Formula  Symmetry  Case  Method  Remark  Result  lab value
Li2SnTeO6  R3  -  GGA-PBE  -  CBM effective mass 0.48 m_e  -
intermetallic MnFePtNi  P4mm  -  r²SCAN  not the ground state  electronic DOS in a window of about ±0.2 eV centered on the Fermi energy 0.812 states/eV per atom; Fermi velocity averaged over the Fermi surface 3.193 10⁵ m/s; spin polarisation in the vicinity of the Fermi level -62.00 %; largest atomic spin magnetic moment 3.982 μ_B  -
intermetallic Co9PtNi2  P4/mmm  biaxially strained by +4.5% in the (001) plane, cell otherwise fixed  EAM (force field)  -  E_strained − E_unstrained 48.28 meV/atom; mean in-plane normal stress in the tension-positive convention 13.66 GPa  -
intermetallic Zn5Al3  F222  -  DFT-LDA  doubtful  electronic DOS in a window of about ±0.2 eV centered on the Fermi energy 0.328 states/eV per atom  -
titanium nickel silicide TiNiSi2  P4/mmm  +3% isotropic strain within the (001) plane  r²SCAN  -  electronic DOS in a window of about ±0.2 eV centered on the Fermi energy 0.435 states/eV per atom; E_strained − E_unstrained 18.68 meV/atom; mean in-plane normal stress in the tension-positive convention 7.668 GPa  -
ordered Sn0.125Ge0.875  Amm2  -  PET-MAD-S 1.6 (machine-learned potential)  -  wavenumber of the lowest-lying optical phonon at the Brillouin zone centre (negative if imaginary) 46.88 cm^-1  -
L12 MnPt3  Pm-3m  -  GGA-PBEsol  -  magnetic moment per atom 1.04 Bohr magnetons per atom  saturation moment per atom 1.01 μB (Cu3Au type, 0 K, ordered state)
Pb2FeNbO6  P4/mmm  -  GGA-PBE  not the ground state  lattice parameter a 3.988 angstrom; c 8.203 angstrom; ρ 8.391 g/cm^3; avg. NN distance r_NN 2.131 angstrom  PbNb0.5Fe0.5O3 (alloy, rhombohedral perovskite, R3m): density 8.47 g/cm³ (ceramic, 298 K, X-ray density, X-ray diffraction)
zirconium bromide ZrBr  R-3m  +0.8% isotropic strain within the (0001) plane  PBE+D3(BJ)  -  lattice strain Δd/d_0 of the (0001) planes -0.372 %  -
RbCrF5  P1  -  PBE+U  -  lattice parameter a 5.653 angstrom; unit-cell edge length b 7.859 angstrom; c 10.59 angstrom  -
Ga4B3P7  Cm  under uniaxial strain of +3% in the [001] direction, other dimensions fixed  DFT-LDA  -  CBM effective mass 0.32 m_e  -
Ba3YFeO6  R-3c  -  PBE+U  -  average volume per atom 16.6 Å^3/atom  -
tantalum tin sulfide TaSnS4  Cmmm  3 GPa  GGA-PBE  -  average volume per atom 22.0 Å^3/atom  -
In2AlPAs2  Cm  at 2 GPa  GW (G0W0 from PBEsol)  -  calculated band gap E_g 1.21 eV  -
PdPt3Ge2Si2  Pm  on the lattice of PdNi3Ge2Si2  GGA-PBEsol  -  electronic DOS in a window of about ±0.2 eV centered on the Fermi energy 0.222 states/eV per atom  -
ordered Sc0.8In0.2N  R-3m  -  r²SCAN  -  hole conductivity effective mass (directional harmonic mean) 0.400 m_e  -
HfSTe  P-3m1  -  r²SCAN  -  electronic DOS in a window of about ±0.2 eV centered on the Fermi energy 0.247 states/eV per atom  -
PbSiCl6  P312  +2.25% shear strain between [11-20] and [0001]  PBEsol+D3  doubtful  CBM effective mass 1.60 m_e  -
Al4PAs3  Pc  on the lattice of Ga4PAs3  GGA-PBEsol  -  avg. NN distance r_NN 2.404 angstrom; average Al-site bond length (4 nearest neighbors) 2.427 angstrom  -
lead calcium zirconium oxide PbCaZr2O6  I-42m  -  GGA-PBEsol  doubtful  CBM effective mass 0.50 m_e  -
RbScO2  P63/mmc  -4.5% biaxial strain in the (0001) plane  DFT-LDA  -  calculated band gap E_g 3.21 eV  -
PbMg2PBr3  P4/mmm  -  PET-OMAD-S (machine-learned potential)  -  bulk modulus B_0 43 GPa  -
cesium vanadium aluminum oxide Cs2V2Al2O7  Cm  -  r²SCAN  -  magnetic moment per atom 0.00 Bohr magnetons per atom  -
niobium telluride NbTe2  -  ultrathin sheet, using the VTe2 cell parameters  r²SCAN  doubtful  electronic DOS in a window of about ±0.2 eV centered on the Fermi energy 0.720 states/eV per atom  -